{"compound": "Cs4PaNp3S12", "space_group": "#229", "method": "r²SCAN+rVV10", "states at Fermi level with spin-orbit coupling [per eV per atom]": 0.30}
{"compound": "AgCuSn2Te4", "space_group": "Fmm2", "method": "r²SCAN+rVV10", "states at Fermi level with spin-orbit coupling [per eV per atom]": 0.19}
{"compound": "Sr2Pt4GaSn3", "space_group": "#115", "method": "DFT (r2SCAN)", "states at Fermi level with spin-orbit coupling [per eV per atom]": 0.52}
{"compound": "Ir4Zn2SnGe", "space_group": "P4/mmm", "method": "DFT (r2SCAN)", "states at Fermi level with spin-orbit coupling [per eV per atom]": 0.31}